Simulation summary

Mg diffusion along the coincidence interface of Cu(001) with TiN(001) (domain-matched at 13:9 surface unit cells, 33.7° twist, TiN carrying strains of 1.5% and 1.5%) was studied in r2SCAN (remark: this method missed its lab check; an idealized interface), where its energy penalty for substitutional occupancy by Mg relative to its most stable state there equals 0.00 eV, its excess energy of the Mg_Cu–V_Cu defect complex over the most favorable Mg state there equals 0.24 eV and its energy of interstitial or interstitialcy Mg above the most favourable Mg configuration there equals 0.31 eV.